| Compound | System | Functional | Remark | Result |
|---|---|---|---|---|
| a-InGaZnO4 with surface OH (rearranged structure) after OH → Cl exchange at 3.4 sites/nm² | 1.16 nm² surface cell | r2SCAN+rVV10 | a rebuilt layer, which a real surface needn't reach; from a provisional projection; one patch of a glass that a learned potential made | back-bond strength as mean ICOHP before modification, Zn–O bonds that stay intact at surface Zn bonding to 1 added Cl -1.65 eV; back-bond strength as mean ICOHP after modification, intact Zn–O bonds of surface Zn bonded to 1 added Cl -1.78 eV |
| the gas-phase dissociation Sb(OMe)3 → Sb(OMe)2 + OCH3 | - | CCSD(T)//ωB97X-D3(BJ) | not checked against measurements | BDE(0 K) 3.36 eV |